Formula; System; Functional; Remark; Result
amorphous SiO2 with 4.1×10¹⁴ OH/cm²; "MoO2Cl2 adsorbed on a full inhibitor layer of phenol (bound by phenol + OH* → C6H5O* + H2O; 4.1 per nm²), less one molecule per cell,, surface cell area 1.45 nm², p = 10 Pa"; transition-state theory on optB88-vdW//r2SCAN+rVV10; "not checked against measurements; one patch of a glass that a learned potential made; the slab has a lower form; with estimated vibrations"; lg θ_eq for molecular adsorption at 400 °C, with no reactions considered -8.4
amorphous Al2O3 with 7.2×10¹⁴ OH/cm²; "reaction O-H* + MoF6 → O-MoF5* + HF at a full inhibitor layer of butylphosphonic acid (bound by BuPO3H2 + OH* → PC4H10O3* + H2O; 5.4 per nm²), in-plane cell area 1.11 nm²"; r2SCAN+rVV10; "not checked against measurements; from a constrained structure, not a true saddle; one patch of a glass that a learned potential made; the reference layer relaxed to a lower form; the slab has a lower form"; inhibitor-induced shift in transition-state energy (inhibited minus uninhibited surface, each at its best site) 5.18 eV
bare (100) face of TiN; "MoCl5 adsorbed on a full inhibitor layer of diethyl sulfide (bound by Et2S → C2H5S* + C2H5*; 2.2 per nm²), surface cell area 1.78 nm², p = 10 Pa"; transition-state theory on optB88-vdW//r2SCAN+rVV10; "not checked against measurements; with estimated vibrations"; lg θ_eq for molecular adsorption at 400 °C, with no reactions considered 0.0
model of the native oxide film on cobalt, wurtzite CoO(0001) with bridging OH at a surface density of 5.7 nm⁻²; "MoO2Cl2 adsorbed on a full inhibitor layer of butanethiol (bound by BuSH + OH* → C4H9S* + H2O; 5.7 per nm²), in-plane cell area 1.40 nm²"; r2SCAN+rVV10; -; "closest Mo···H contact, Mo of the molecule to H of an inhibitor 3.02 Å; h(Mo) of the precursor above the uppermost heavy atom of the unperturbed layer 2.4 Å; net Bader charge of the adsorbed molecule -0.15 e"
clean Cu(111); "reaction [C4H10O3Si]* + Ru(tmm)(CO)3 → [C4H10O3Si]Ru(tmm)(CO)2* + CO (Ru(tmm)(CO)3 = tricarbonyl(trimethylenemethane)ruthenium) at a full inhibitor layer of butyltrihydroxysilane (bound by Si(nBu)(OH)3 → SiC4H11O3* + ½ H2; 5.4 per nm²), less one molecule per cell,, in-plane cell area 1.48 nm²"; rev-vdW-DF2//r2SCAN+rVV10; "not checked against measurements; a lower path may exist; from a constrained structure, not a true saddle; the reference layer relaxed to a lower form"; "saddle-point energy relative to the isolated reactants 3.80 eV; activation barrier from the adsorbed state 4.12 eV"
unpassivated a-HfO2 slab without adsorbates; "reaction Ru(dmbd)(CO)3 → RuC9H10O3* (in which its C bonds to the surface's O; Ru(dmbd)(CO)3 = tricarbonyl(2,3-dimethylbutadiene)ruthenium), in-plane cell area 1.19 nm²"; ωB97M-V//r2SCAN+rVV10; "not checked against measurements; one patch of a glass that a learned potential made"; reaction energy before product desorption, relative to the separated reactants -1.48 eV
(OH + H)/Si(100)-(2×1) (1 OH and 1 H per dimer, all OH on the same side of the row); reaction O-H* + HfCp(NMe2)3 → O-Hf(C5H5)(NMe2)2* + HNMe2 (HfCp(NMe2)3 = (cyclopentadienyl)tris(dimethylamido)hafnium), in-plane cell area 1.18 nm²; r2SCAN+rVV10; this method missed its lab check on barriers; "activation barrier from the adsorbed state 0.03 eV; saddle-point energy relative to the isolated reactants -0.96 eV"
model native oxide of Mo: a-MoO3, 4.1 OH nm⁻²; "reaction Hf(NMe2)4 → Hf(NMe2)3* + NMe2* (Hf(NMe2)4 = tetrakis(dimethylamido)hafnium) at a full inhibitor layer of 3-hexyne (bound by hexyne + H* → C6H11*; 2.7 per nm²), less one molecule per cell,, in-plane cell area 1.46 nm²"; r2SCAN+rVV10; "not checked against measurements; a surface atom is drawn up, over an unknown barrier; one patch of a glass that a learned potential made"; reaction energy before product desorption, relative to the separated reactants -1.74 eV
clean Ru(0001); "reaction [C8H17S]* + Ru(EtCp)2 → EtCp* + [C8H17S]Ru(EtCp) (Ru(EtCp)2 = bis(ethylcyclopentadienyl)ruthenium) at a full inhibitor layer of 1-octanethiol (bound by OctSH → C8H17S* + ½ H2; 5.7 per nm²), less one molecule per cell,, surface cell area 1.57 nm², p = 10 Pa"; transition-state theory on rev-vdW-DF2//r2SCAN+rVV10; "not checked against measurements; a higher saddle may lie on the way; an inhibitor lifts off the surface, over an unknown barrier; from a constrained structure, not a true saddle; includes a rearrangement of the surface; the reference layer relaxed to a lower form; the top may be a constrained point on the way into the layer; with estimated vibrations"; log10(k/s⁻¹) from the adsorbed state at 250 °C -17.4
clean W(110); "reaction [C4H9S]* + Si2Cl6 → Cl* + [C4H9S]Si(SiCl3)Cl2 at a full inhibitor layer of butanethiol (bound by BuSH → C4H9S* + ½ H2; 6.1 per nm²), surface cell area 1.48 nm², p = 10 Pa"; transition-state theory on r2SCAN+rVV10; "not checked against measurements; an inhibitor lifts off the surface, over an unknown barrier; from a constrained structure, not a true saddle; with estimated vibrations"; "log10 of the pre-exponential factor for the reaction from the adsorbed state in s⁻¹ at 400 °C 12.4; log10(k/s⁻¹) from the adsorbed state at 400 °C -13.8"
clean Rh(111); "reaction Ru(tmm)(CO)3 → C7H5O3Ru* + H* (by C-H scission; Ru(tmm)(CO)3 = tricarbonyl(trimethylenemethane)ruthenium) at a full inhibitor layer of aniline (bound by aniline → C6H6N* + ½ H2; 3.0 per nm²), in-plane cell area 0.99 nm²"; optB88-vdW//r2SCAN+rVV10; "not checked against measurements; its electronic state is in doubt; r2SCAN+rVV10's magnetism here may be an artefact"; "saddle-point energy relative to the isolated reactants 1.23 eV; activation barrier from the adsorbed state 2.15 eV; inhibitor-induced shift in transition-state energy (inhibited minus uninhibited surface, each at its best site) 3.89 eV; reaction energy before product desorption, relative to the separated reactants 0.88 eV"
hydroxylated ZrO2(-111) in the monoclinic phase, with 4.5 bridging OH/nm²; reaction Ru(acac)2(CO)2 → Ru(acac)2(CO)* + CO (Ru(acac)2(CO)2 = bis(acetylacetonato)dicarbonylruthenium), in-plane cell area 1.33 nm²; HSE06-D3(BJ)//r2SCAN+rVV10; r2SCAN+rVV10 missed its lab check on barriers; saddle-point energy relative to the isolated reactants 0.33 eV
native-oxide model for ruthenium consisting of a disordered RuO2 layer on Ru(0001) with 3.8 OH per square nanometre; inhibitor layer of butylphosphonic acid (bound by BuPO3H2 + OH* → PC4H10O3* + H2O), in-plane cell area 1.57 nm²; optB88-vdW//r2SCAN+rVV10; "r2SCAN+rVV10 missed its lab check on layers' densities and losses; its electronic state is in doubt; one patch of a glass that a learned potential made; sensitive to the site"; saturated surface coverage, with filling stopped when sites run out or the energy gain per further molecule is more than 1.5 eV below that of the first 3.8 molecules per nm²
bare β-Mo2N(001); reaction MoO2Cl2 → MoO2Cl* + Cl*, in-plane cell area 1.44 nm²; RPBE//r2SCAN+rVV10; "not checked against measurements; its electronic state is in doubt; r2SCAN+rVV10's magnetism here may be an artefact; the slab has a lower form"; reaction energy before product desorption, relative to the separated reactants -2.92 eV
bare c-TaN(100) (distorted); "reaction Ru(acac)3 → C15H20O6Ru* + H* (by C-H scission, on the surface's metal atoms; Ru(acac)3 = tris(acetylacetonato)ruthenium), surface cell area 1.54 nm², p = 10 Pa"; transition-state theory on r2SCAN+rVV10; "this method missed its lab check on sticking probabilities; a structure isn't fully relaxed; assumes that the H is carried off; crowded by its periodic images; the adsorbed molecule has a nearly broken bond; the ideal slab's distortion is peculiar to this cell; with estimated vibrations"; "log₁₀ of the net reaction rate per surface site (s⁻¹) at 150 °C, side reactions ignored 3.4; log₁₀ of the net reaction rate per surface site (s⁻¹) at 250 °C, side reactions ignored 4.0; log₁₀ of the net reaction rate per surface site (s⁻¹) at 350 °C, side reactions ignored 4.0; log₁₀ of the net reaction rate per surface site (s⁻¹) at 450 °C, side reactions ignored 4.0"
β-Mo2N-type W2N(001), tetragonal, bare; reaction MoCl5 → MoCl3* + Cl* + Cl* (in which further bonds part too), surface cell area 1.46 nm², p = 10 Pa; transition-state theory on rev-vdW-DF2//r2SCAN+rVV10; "this method missed its lab check on sticking probabilities; its electronic state is in doubt; other bonds change too; the slab has a lower form"; base-10 logarithm of the reverse rate coefficient in s⁻¹ at 250 °C 5.6
non-crystalline Ta2O5 with 4.7 OH nm⁻², on which O-H* + MoOF4 → O-MoOF3* + HF has taken place; reaction MoOF3* + H2 → MoHF3(OH)*, surface cell area 1.27 nm², p = 10 Pa; transition-state theory on ωB97M-V//r2SCAN+rVV10; "not checked against measurements; one patch of a glass that a learned potential made; the precursor's own reaction is doubtful; the product can fall back, so it assumes a further step that takes 1 s; the slab has a lower form; with estimated vibrations"; "log₁₀ of the net reaction rate per surface site (s⁻¹) at 150 °C, side reactions ignored -25.9; log₁₀ of the net reaction rate per surface site (s⁻¹) at 250 °C, side reactions ignored -21.1; log₁₀ of the net reaction rate per surface site (s⁻¹) at 350 °C, side reactions ignored -19.3; log₁₀ of the net reaction rate per surface site (s⁻¹) at 450 °C, side reactions ignored -18.0"
Co(0001) precovered with one monolayer of H in threefold fcc hollows; tricarbonyl(trimethylenemethane)ruthenium adsorbed, in-plane cell area 0.84 nm²; RPBE//r2SCAN+rVV10; not checked against measurements; energy change on adsorption of the intact molecule (negative if bound) 0.27 eV
clean Pt(111); "reaction [C5H4N]* + MoCl5 → Cl* + [C5H4N]MoCl4* at a full inhibitor layer of pyridine (bound by pyridine → C5H4N* + ½ H2; 4.2 per nm²), surface cell area 1.67 nm², p = 10 Pa"; transition-state theory on r2SCAN+rVV10; "not checked against measurements; each molecule is taken to wait as the bound ion; from a constrained structure, not a true saddle; the adsorbed precursor is ionized, so this holds only at about one per cell; with estimated vibrations"; "log10 of the pre-exponential factor for the reaction from the adsorbed state in s⁻¹ at 400 °C 11.9; log10(k/s⁻¹) from the adsorbed state at 400 °C 1.1"
amorphous Si3N4 with 4.3 NH2 and 4.3 NH per nm², carrying the product of N-H* + MoO2(acac)2 → N-MoO2(acac)* + Hacac; reaction MoO2(acac)* + H2 → MoHO2* + Hacac, surface cell area 2.33 nm², p = 10 Pa; transition-state theory on rev-vdW-DF2//r2SCAN+rVV10; "not checked against measurements; its edge-sharing tetrahedra may be unusually reactive; one patch of a glass that a learned potential made; the precursor's own reaction is doubtful; the reference surface relaxed to a lower form; the slab has a lower form"; "log₁₀ of the net reaction rate per surface site (s⁻¹) at 150 °C, side reactions ignored -13.0; log₁₀ of the net reaction rate per surface site (s⁻¹) at 250 °C, side reactions ignored -10.0; log₁₀ of the net reaction rate per surface site (s⁻¹) at 350 °C, side reactions ignored -8.0; log₁₀ of the net reaction rate per surface site (s⁻¹) at 450 °C, side reactions ignored -6.5"
bare C54-TiSi2(001); "reaction [C2H5O]* + MoCl5 → Cl* + [C2H5O]MoCl4 at a full inhibitor layer of ethanol (bound by EtOH → C2H5O* + H*; 5.1 per nm²), 1.57 nm² cell"; r2SCAN+rVV10; "an unconfirmed saddle; the slab has a lower form"; "d(Mo–O) of the reacting pair at the TS 2.00 Å; d(Mo–Cl) of the reacting pair at the TS 2.58 Å; d(Cl–Ti) of the reacting pair at the TS 2.53 Å; d(O–Ti) of the reacting pair at the TS 2.70 Å"
AlN(0001), with NH2 on three in four of the top Al atoms and NH3 on the rest, carrying the product of RuCpEt(CO)2 → Ru(C5H5)Et(CO)* + CO; reaction Ru(C5H5)Et(CO)* + H2 → Ru(C5H5)Et(CO)(H2) (which leaves the surface, with the co-reactant's H-H bond parted), surface cell area 1.00 nm², p = 10 Pa; transition-state theory on ωB97M-V//r2SCAN+rVV10; "not checked against measurements; the polar slab has an unscreened field; the precursor's own reaction is doubtful"; log10(k/s⁻¹) from the adsorbed state at 250 °C 5.8
clean CoSi2(111) surface with Si-Co-Si trilayer termination; "tetrakis(dimethylamido)hafnium adsorbed on a full inhibitor layer of butanethiol (bound by BuSH → C4H9S* + H*; 3.6 per nm²), in-plane cell area 1.10 nm²"; optB88-vdW//r2SCAN+rVV10; not checked against measurements; energy change on adsorption of the intact molecule (negative if bound) -1.12 eV